We ran DFT (PBEsol) on iron substituting for ruthenium in RuIr2Cu2Al4 (space group #5) (1-in-4 replacement) and found that its substitution energy E_sub is -0.66 eV.